Calculated properties

1. H-terminated Si(111) (one H per surface Si atom), etch step (*Si)GeH2Cl → *SiH + GeHCl(g) (GeHCl leaving), 1.15 nm² cell: r²SCAN+rVV10 (remark: this method missed its lab check on desorption) reaction energy to separated products 1.68 eV
2. a-SiO₂ (1.4 free OH nm⁻²), etch step (*O)3SiF + HF(g) + HF(g) → (*O)2SiF2 + *OH + HF(g) (HF breaking the Si-O back bond, with a second HF as the proton's relay), at the Si that starts bonded to F at 1.58, O at 1.63, O at 1.63 and O at 1.65 Å, whose 1.65 Å bond breaks, 1.45 nm² cell: RPBE//r²SCAN+rVV10 (remark: not checked against measurements; one patch of a glass that a learned potential made; one site of one small amorphous model; the surface is metastable, as it has a lower form) energy of reaction for the most favourable site examined, with reactants and products at infinite separation -1.53 eV
3. the reaction NH3* → NH2* + H* on Mo(110) precovered with 2.7 CH2CHCH2 per nm², 1.12 nm² cell: RPBE//rev-vdW-DF2 (remark: not checked against measurements) reaction energy with each species adsorbed separately -0.82 eV
4. CH₃NHC(a) → CH₂NHC(a) + H(a) on the Ru(101̄1) facet: r²SCAN+rVV10//rev-vdW-DF2 (remark: not checked against measurements) reaction energy with each species adsorbed separately -0.11 eV
5. reaction BC* → B* + C* on Ru/Si-terminated CsCl-type RuSi(110): rev-vdW-DF2 (remark: not checked against measurements; the surface itself rearranges) reaction energy with each species adsorbed separately 0.69 eV
6. Ge(100)-(2×1):H with one H per dimer atom, reaction Ge-H* + BCl3 → Ge-Cl* + BHCl2, 1.28 nm² cell: HSE06-D3(BJ)//r²SCAN+rVV10 (remark: not checked against measurements) adsorbed-product state energy with respect to the isolated reactants -0.51 eV, ΔE_rxn (separated reactants → separated products) -0.13 eV, E_des of the gaseous product 0.38 eV
7. reaction CCCC* → 2 C2* on Si-terminated MnP-type RhSi(011) (axes b < a < c): r²SCAN+rVV10//rev-vdW-DF2 (remark: not checked against measurements) reaction energy with each species adsorbed separately 0.62 eV
8. amorphous silicon oxyfluoride (SiOF) whose F atomic fraction is 7% (represented by Si₃₆F₈O₆₈), reaction Si-F + HBr → Si-Br + HF of one molecule with one Si-F bond, at one 1.58 Å bond picked as typical, with the attacked Si bonded to F at 1.58, O at 1.60, O at 1.60 and O at 1.63 Å, and the leaving F to 1 Si: r²SCAN+rVV10 (remark: this method missed its lab check on reaction energies; the glass is a bond-switching model) energy of reaction (referenced to the free gas and pristine glass, with the byproduct desorbed to the gas phase, negative when favorable) 0.75 eV
9. amorphous Si₃N₄ surface with 4.3 NH₂ nm⁻² and 4.3 NH nm⁻², reaction N-H* + Hf(MeCp)2Me2 → N-Hf(MeCp)2Me* + CH4 (Hf(MeCp)2Me2 = dimethylbis(methylcyclopentadienyl)hafnium) at a full inhibitor layer of acetylacetone (enol) (bound by Hacac + NH2* → C5H7O2* + NH3; 3.4 per nm²), less one molecule per cell,, 1.16 nm² cell: optB88-vdW//r²SCAN+rVV10 (remark: not checked against measurements; a spectator ligand has slipped on or left its metal; its edge-sharing tetrahedra may be unusually reactive; one patch of a glass that a learned potential made; the slab has a lower form) adsorbed-product state energy with respect to the isolated reactants 0.73 eV
10. a-TiO₂ (4.1 OH/nm²), reaction [C4H9S]* + Ti(NMe2)4 → NMe2* + [C4H9S]Ti(NMe2)3 (Ti(NMe2)4 = tetrakis(dimethylamido)titanium) at a full inhibitor layer of butanethiol (bound by BuSH + OH* → C4H9S* + H2O; 2.7 per nm²), 1.46 nm² cell: r²SCAN+rVV10 (remark: not checked against measurements; in the adsorbed product the ligand only bridges to the surface; one patch of a glass that a learned potential made) adsorbed-product state energy with respect to the isolated reactants -1.52 eV
11. the reaction Al(C2H5)3Br* → Al(C2H5)2Br* + C2H5* on Al-terminated Al3Ta(110): rev-vdW-DF2 (remark: this method puts whole depositions too far uphill) reaction energy with each species adsorbed separately -0.65 eV
12. bare Cu(111), reaction Si(nPr)(OMe)3 → Si(nPr)(OMe)2* + OMe* (Si(nPr)(OMe)3 = trimethoxy(propyl)silane), 1.48 nm² cell: optB88-vdW//r²SCAN+rVV10 (remark: not checked against measurements) ΔE_rxn (separated reactants → adsorbed products, surface annealed) -0.17 eV
13. Ir–F bond scission in IrF* to give Ir* and F* on Si-modified Ir(111) (16.5 Si adatoms per nm²), 1.03 nm² cell: RPBE//rev-vdW-DF2 (remark: this method puts whole depositions too far uphill; the surface itself rearranges; the layer rearranges into a lower form than its reference; the layer has a lower arrangement that the search missed; the layer is metastable) reaction energy with each species adsorbed separately -1.46 eV
14. H-covered Ge0.875Sn0.125(001)-2×1, strained to the lattice of Ge (−1.9%), reaction H* + H* → H2(g) (recombinative desorption) at the two atoms of one dimer (Ge-H and Ge-H), 2.56 nm² cell: rev-vdW-DF2//r²SCAN+rVV10 (remark: not checked against measurements; one random arrangement of the alloy) reaction energy to the separated products 0.83 eV, reaction energy ΔE before by-product desorption, products adsorbed 0.77 eV, desorption energy of the gas-phase product 0.06 eV
15. hydrogenated amorphous silicon-carbon alloy (a-SiC:H) with 42 at.% H (model composition Si₄₀C₄₄H₆₀), reaction Si-H + HCl → Si-Cl + H2 of one molecule with one Si-H bond, at one 1.49 Å bond picked for a low transition state and for a low product, with the attacked Si bonded to 1 H and 3 C, and the leaving H to 1 Si: rev-vdW-DF2 on r²SCAN+rVV10 geometries (remark: the same calculation in r2SCAN+rVV10 missed its lab check on reaction energies; the glass is a bond-switching model) energy of reaction (referenced to the free gas and pristine glass, with the byproduct desorbed to the gas phase, negative when favorable) -1.09 eV
16. H₂* → 2 H* on Co/Si-terminated CoSi₂(110): rev-vdW-DF2 (remark: not checked against measurements) reaction energy with each species adsorbed separately -0.13 eV
17. hydrogen transfer from adsorbed C₂H₅ to the N-terminated ε-TaN(101̄1) surface to form adsorbed CH₃CH: RPBE//rev-vdW-DF2 (remark: not checked against measurements) reaction energy with each species adsorbed separately -0.51 eV
18. the reaction Rh(PF3)2* → Rh(PF3)* + PF3* on Rh(111): optB88-vdW//rev-vdW-DF2 (remark: this method puts whole depositions too far uphill) reaction energy with each species adsorbed separately -0.03 eV
19. HF* → F* + H* on Al-terminated Al₃Ti(110): rev-vdW-DF2 (remark: not checked against measurements) reaction energy with each species adsorbed separately -1.39 eV
20. bond-breaking step that turns adsorbed CH₃CHCH₃ into adsorbed CH₃CCH₃ plus hydrogen adatom on Co/Si-terminated CoSi(100): rev-vdW-DF2 (remark: not checked against measurements) reaction energy with each species adsorbed separately 0.29 eV
21. the reaction Sc(CH3NC(CH3)NCH2)* → Sc* + CH3NC(CH3)NCH2* on Sc/Si-terminated ScSi(010) (axes c < a < b): r²SCAN+rVV10//rev-vdW-DF2 (remark: this method puts whole depositions too far uphill; the program warned about an electronic state) reaction energy with each species adsorbed separately 1.50 eV
22. the reaction SiHOCH3* → SiOCH3* + H* on Si-terminated NbSi2(10-12): RPBE//rev-vdW-DF2 (remark: not checked against measurements; the surface itself rearranges) reaction energy with each species adsorbed separately -0.48 eV
23. reaction Al(CH3CH(CH2)CH3)3Cl* → Al(CH3CH(CH2)CH3)2Cl* + CH3CH(CH2)CH3* on Al-terminated γ-TiAl(110): rev-vdW-DF2 (remark: this method puts whole depositions too far uphill) reaction energy with each species adsorbed separately -0.31 eV
24. bond-breaking step that turns adsorbed NH₂ into adsorbed NH plus hydrogen adatom on Hf/N-terminated HfN(100): rev-vdW-DF2 (remark: not checked against measurements; the program warned about an electronic state) reaction energy with each species adsorbed separately 0.66 eV
25. Cu₂O(100) with 5.6 bridging OH/nm² (model of native copper oxide), reaction O-H* + Ru(PhEt)(Et-chd) → O-Ru(PhEt)(Et-chd·H)* (Ru(PhEt)(Et-chd) = (1-ethyl-1,4-cyclohexadiene)(ethylbenzene)ruthenium), 1.43 nm² cell: optB88-vdW//r²SCAN+rVV10 (remark: not checked against measurements) adsorbed-product state energy with respect to the isolated reactants -0.50 eV
26. CNH₂* → CNH* + H* on the Si-terminated (101̄1) surface of hexagonal MoSi₂: rev-vdW-DF2 (remark: not checked against measurements) reaction energy with each species adsorbed separately -0.31 eV
27. CH₃CH₂C(O)CHCHCHCH(a) → CH₃CHC(O)CHCHCHCH(a) + H(a) on the Ni(111) facet: rev-vdW-DF2 (remark: not checked against measurements; close to its periodic image, so may depend on the cell's size) reaction energy with each species adsorbed separately -0.18 eV
28. TiN (100), bare, reaction [C4H7O]* + Mo(cht)(CO)3 → [C4H7O]Mo(cht)(CO)2* + CO (Mo(cht)(CO)3 = tricarbonyl(cycloheptatriene)molybdenum) at a full inhibitor layer of butanal (bound by butanal → C4H7O* + ½ H2; 5.6 per nm²), less one molecule per cell,, 1.78 nm² cell: rev-vdW-DF2//r²SCAN+rVV10 (remark: not checked against measurements; the separated products may be too high) ΔE_rxn (separated reactants → separated products) 1.97 eV
29. monolayer MoS2, etch step F2(g) → 2 F (together on 1 S) (F2 breaking its F-F bond), 1.40 nm² cell: ωB97M-V//r²SCAN+rVV10 (remark: not checked against measurements) ΔE_rxn (separated reactants → product) -1.62 eV
30. hydroxylated monoclinic ZrO2(-111), with 4.5 bridging OH per nm², reaction RuCpEt(CO)2 → Ru(C5H5)(CO)2* + Et* (RuCpEt(CO)2 = dicarbonyl(cyclopentadienyl)(ethyl)ruthenium), 1.33 nm² cell: r²SCAN+rVV10 (remark: not checked against measurements) adsorbed-product state energy with respect to the isolated reactants 0.27 eV
31. splitting of chemisorbed or physisorbed Si(CH₃)₂(CHCH₂) into Si(CH₃)(CHCH₂)* + CH₃* on aluminum-terminated θ-CuAl₂(001): r²SCAN+rVV10//rev-vdW-DF2 (remark: not checked against measurements) reaction energy with each species adsorbed separately 0.17 eV
32. reaction CoCp(CO)* → Co(Cp)* + CO* on Co(0001): rev-vdW-DF2 (remark: this method puts whole depositions too far uphill) reaction energy with each species adsorbed separately 0.20 eV